LiNi6In3Sb3 (P-6m2, No. 187); GGA-PBEsol; ρ_calc: 8.596 g/cm3; mean distance to the closest neighbouring atom: 2.614 Å; lattice parameter a: 5.344 Å; length of lattice vector c: 8.348 Å; average of the 10 shortest interatomic distances from the Ni site: 2.655 Å
GeBiSb3Se7 (P3m1, No. 156); rev-vdW-DF2; ρ_calc: 6.214 g/cm3; mean distance to the closest neighbouring atom: 2.845 Å; lattice parameter a: 4.071 Å; length of lattice vector c: 22.34 Å; mean first-shell distance ⟨R⟩ for the Se site: 2.911 Å